At the HSE06 on r2SCAN+rVV10 geometries level, Gd dopant on the Hf site at the 180° (100) domain wall in orthorhombic Pca2_1 Hf0.5Zr0.5O2 (with the tetragonal pattern reversed and the polar layers in register, cations ordered in planes that alternate along c, charge -1, defect at (0, 0, 0) of the non-polar parent's cell, one defect per 51 Å² of wall, wall moving with oxygen crossing the cation plane) (remark: not checked against measurements) shows a pristine-wall migration barrier for the same area of wall of 0.106 eV.
At the DD-RSH-CAM level, the Co interstitial in polar orthorhombic hafnium dioxide (Pca21, #29) (remark: a lower state may be missing; less sure for a partly filled d or f shell; this method missed its lab check) shows a charge-state transition level (+3/+2) referenced to the VBM of 1.19 eV, a charge-state transition level (+3/+2) under the CBM of 5.92 eV, a charge-state transition level (+2/+1) referenced to the VBM of 4.41 eV, a charge-state transition level (+2/+1) under the CBM of 2.69 eV, a charge-state transition level (+1/0) referenced to the VBM of 5.54 eV and a charge-state transition level (+1/0) under the CBM of 1.56 eV.
At the PW6B95-D3(BJ)//ωB97X-D3(BJ) level, the gas-phase reaction TaCl5 + HCOOH → Ta(HCOO)Cl4 + HCl (remark: the same calculation in ωB97M-V missed its lab check on transition metals' reaction enthalpies) shows a reaction enthalpy ΔHr (298 K) of -19.9 kJ mol⁻¹.
According to rev-vdW-DF2//r2SCAN+rVV10, F-covered Mo(110) at a coverage of 1.2 F atoms/nm², starting from the clean surface (0.84 nm² surface cell) (remark: r2SCAN+rVV10 missed its lab check on level shifts) has a φ of 4.80 eV and a change in surface work function compared with the surface before modification of 0.02 eV.
At the B2GP-PLYP-D3(BJ)//ωB97X-D3(BJ) level, the gas-phase dissociative ionization e⁻ + HfCl(OMe) → Hf(OMe)⁺ + Cl + 2 e⁻ (remark: not checked against measurements; the spin-orbit correction may lower a closed shell slightly too much) shows a thermodynamic threshold energy at 0 K of 11.32 eV.
According to TASK, a Ga vacancy near the interface of Al2O3 on GaN(0001) (0.8-Å depth in GaN relative to interface 1, (0001) (Ga-polar) GaN face adjoining Al2O3, bonded to 3 N plus 1 O atoms) (remark: one site in one model; includes a wider rearrangement of the stack; not converged with the cell's size; the same calculation in HSE06 missed its lab check) has an E(-2/-3) − EV, with EV of GaN of 1.59 eV.
At the HSE06 on r2SCAN geometries level, an In atom (bonded to 6 O; 3.80 Å from the defect) at an O vacancy (charge 0; the missing O was bonded to 1 In and 2 Ga; nearest metals Ga at 1.4 Å, Ga at 2.0 Å, In at 2.1 Å, Ga at 3.4 Å and Ga at 3.4 Å) in amorphous InGaO_x (In/Ga = 1/2) (remark: such values missed their lab check, which had only other elements; a learned potential made the glass) shows a nuclear quadrupole interaction constant C_Q(¹¹⁵In) of -326 MHz.
According to CCSD(T)//ωB97X-D3(BJ), F-atom loss on electron ionization of gaseous MnF2 (products: MnF⁺ + F + 2 e⁻) (remark: not checked against measurements) has a thermodynamic threshold energy at 0 K of 13.65 eV.
According to r2SCAN meta-GGA, an O atom (bonded to 3 In and 1 Zn at 1.97 to 2.27 Å) in InGaZnO4 quenched into the amorphous state at 3 K ps⁻¹ (non-defective cell, melt-quench realization 4) (remark: such values missed their lab check; a learned potential made the glass; the sign means little, as η is near 1) has a ¹⁷O quadrupole coupling C_Q (eQV_zz/h) of -2.29 MHz and a quadrupolar asymmetry parameter ηQ of 0.97.
At the RPBE on rescaled r2SCAN geometries level, the H interstitial in palladium (Pd) (Fm-3m, #225) (competing low-energy geometry, H–Pd coordination number 6, d(H–nearest ideal Pd site) = 1.96 Å) (remark: not checked against measurements; run without spin, though r2SCAN would give the crystal moments) shows a ΔE without ZPE vs. the lowest-energy r2SCAN site (H next to 4 Pd) of -0.02 eV.
At the PBE0-D3(BJ)//ωB97X-D3(BJ) level, the gas-phase dissociative ionization e⁻ + SiCl3(NHtBu) → SiCl2(NHtBu) + Cl⁺ + 2 e⁻ (remark: not checked against measurements) shows a thermodynamic threshold energy at 0 K of 17.61 eV.
At the r2SCAN + T-matrix and Boltzmann transport level, a Mo substitutional on Si in 4H-carborundum (P63mc, #186) (4H phase, k-type Si position, uncharged, 2 unpaired e⁻, defect conc. 1E20/cm3, directional avg.) (remark: this method missed its lab check; leaves out scattering by the defect's spin or reorientation) shows a lattice thermal conductivity κL at room temperature in the mass-only approximation for defect scattering of 192 W/(m·K) and a lattice thermal conductivity at room temperature with defect scattering from force-constant changes only of 256 W/(m·K).
At the ωB97X-D3(BJ) level, gaseous 1,4-C6H4F2⁺ (doublet, cation of: 1,4-difluorobenzene) shows a zero-point energy correction of 2.310 eV.
According to LDA on r2SCAN+rVV10 geometries, Ta dopant on the Hf site at the 180° (100) domain wall in orthorhombic Pca2_1 HfO2 (tetragonal mode in phase across the wall, in-register polar layers, +1 charge state, defect position (0, 0, 0) in nonpolar parent cell units, one defect every 51 Å² of wall, non-crossing wall motion (O within its cation tetrahedron)) (remark: not checked against measurements; the fixed cell favours places midway through a step; depends on the cell's width; uncorrected for its images' field, which can attract the wall) has a ΔE‡ of the domain-wall step through the defect, easier direction of 0.510 eV, a ΔE‡ of the domain-wall step through the defect, harder direction of 0.511 eV, a highest overall energy barrier for domain-wall motion past the defect in the easier direction of 0.510 eV and a largest overall uphill energy for the domain wall to get past the defect, harder of the two directions of 0.511 eV.
At the r2SCAN with HSE06 band edges level, interstitial Si in rutile MgF2 (P42/mnm) (with the pure elements as reservoirs) (remark: a lower state may be missing; an unsure finite-size correction; the guest may have taken a host atom's site; not checked against measurements) shows a formation energy with the Fermi level at midgap of 4.02 eV and an energetically most favorable charge state, Fermi level halfway between VBM and CBM of 2 e.
At the r2SCAN on HSE06 geometries level, a B substitutional on Si adjacent to a Mg substitutional on Si in alpha-quartz silicon dioxide (charge -2, spin 1/2, about C1 symmetry, nucleus: O with 1 B at 1.45 Å and 1 Si at 1.59 Å, 2.3 Å from the atom with the most spin) (remark: in a test radical the isotropic part was over 25% off the all-electron value) shows a ¹⁷O Fermi contact term of -19.6 MHz and a ¹⁷O anisotropic hfi parameter (A∥ − a)/2 of -12.6 MHz.
At the HSE06 ΔSCF on r2SCAN geometries level, an O atom (neighbours Zn at 1.97 Å (which has 4 O), In at 2.11 Å (4 O), In at 2.17 Å (6 O); 2.33 Å from the defect) at an O vacancy (charge +2; the missing O was bonded to 3 In and 1 Zn; nearest metals In at 2.1 Å, In at 2.2 Å, Zn at 2.3 Å, In at 2.7 Å and Zn at 3.2 Å) in amorphous InZnO_x (In/Zn = 2/1) (remark: not checked against measurements; a learned potential made the glass; includes a lasting rearrangement of the glass; without the cell's charged background, about 0.2 eV higher per unit of positive charge) shows a core-electron binding energy shift ΔCEBE of O 1s from the O mean in the defect-free film of 0.14 eV.
At the rev-vdW-DF2 with HSE06 band edges level, a Ni substitutional on Ga in β-gallia (4i Wyckoff site, 6 O neighbours, mean distance 2.00 Å, chemical potentials set to the elemental phases) (remark: not checked against measurements) shows a formation energy with the Fermi level at midgap of 3.23 eV and an energetically most favorable charge state, Fermi level halfway between VBM and CBM of 0.00 e.
According to r2SCAN-D4//ωB97X-D3(BJ), the gas-phase dissociative ionization e⁻ + tBuCHO → CH3C(CH2)(CH3)CHO⁺ (rearranged) + H + 2 e⁻ (parent molecule: 2,2-dimethylpropanal) has a thermodynamic threshold energy at 0 K of 10.73 eV.
According to r2SCAN+rVV10, a vacuum-separated ZrO2 (100) slab containing 8 cation planes and constructed from the tetragonal structure (space group P42/nmc) (orientation given for a 3.6 × 3.6 × 5.2 Å bulk cell, 1×2 slab cell, adsorbate-free) (remark: not checked against measurements; it may have no barrier to the lower form; only metastable) has a mean Bader charge of the cations in cation layer 1 from the higher-vacuum-level face of 2.61 e, a mean Bader charge of the cations in cation layer 2 from the higher-vacuum-level face of 2.66 e, a mean Bader charge of the cations in cation layer 3 from the higher-vacuum-level face of 2.69 e, a mean Bader charge of the cations in cation layer 4 from the higher-vacuum-level face of 2.68 e, a mean Bader charge of the cations in cation layer 5 from the higher-vacuum-level face of 2.69 e and a mean Bader charge of the cations in cation layer 6 from the higher-vacuum-level face of 2.68 e.
At the CCSD(T)//PBE0-D3(BJ) level, the gas-phase reaction GeMe3(NEtMe) → GeMe2(NEtMe) + Me shows a BDE_298 of 324.7 kJ mol⁻¹.
According to PBEsol + transition-state theory with r2SCAN vibrations, Zr-Al divacancy in Zr3Al (Pm-3m) (remark: the same calculation in r2SCAN missed its lab check on diffusion in compounds; a lower path may exist) has a base-10 logarithm of the defect diffusivity in cm²/s at 300 °C of -16.8.
At the r2SCAN meta-GGA level, MnP-type iridium monosilicide (geometry optimized at the r²SCAN level, axis convention b < a < c) (remark: the lattice has imaginary phonons at 295 K in one or more functionals) shows a (ρ₀λ)_a, constant mean free path of 66.6 ×10⁻¹⁶ Ω m², a (ρ₀λ)_b, constant mean free path of 8.17 ×10⁻¹⁶ Ω m², a (ρ₀λ)_c, constant mean free path of 25.0 ×10⁻¹⁶ Ω m² and a ρ×λ figure of merit (constant mean free path, from the isotropic average of the conductivity tensor) of 16.9 ×10⁻¹⁶ Ω m².
According to r2SCAN+rVV10, the reaction Si-F + HBr → Si-Br + HF of one molecule with one Si-F bond in fluorine-doped silicate glass (SiOF) with 7 at% F (Si36F8O68 supercell) (at one 1.59 Å bond picked for a low transition state, with the attacked Si bonded to 1 F and 3 O, and the leaving F to 1 Si, at the transition state) (remark: the glass is a bond-switching model) has an imaginary vibrational frequency with the remaining glass atoms frozen of 191 cm^-1, a distance between the attacked Si and the leaving F of 1.88 Å, a separation between the Si under attack and the incoming molecule's Br of 2.62 Å, a r(Br_mol···H_transferred) of 1.78 Å and a F(leaving)–H(transferred) distance of 1.08 Å.